Computed values

| Compound | Space group | Case | Functional | Mean distance from P to 3 Ge neighbours (for the defect's P, 64-site cell, one k-point) [Å] | Bond length Al-P (at the defect, 64-site cell, one k-point) [Å] |
|---|---|---|---|---|---|
| diamond-cubic Ge | Fd-3m | Al on Ge's site next to P on Ge's site, at the measured lattice, charge 0, C3v symmetry | RPBE | 2.404 | 2.398 |